First-principles data

## Ir thermal ALD on Ir(211) with Ir(CH2CHCH2)(CO)3 as the precursor and HCOOH as the co-reactant, doses: 10 Pa for 2 s then 100 Pa for 10 s, with 5 s purges
a mean-field microkinetic model on r²SCAN+rVV10//rev-vdW-DF2 (worse than guessing on published processes) results
remark: this model missed its lab check; every site acts as a step edge in the model; the precursor already loosens a ligand as it lands; the model has no sink for the precursor's carbon, so any that stays limits growth; self-limited growth, with solid C favoured; growth that counts as self-limited may still rise with the dose
net Ir GPC at 100 °C: 8.2 atoms/nm²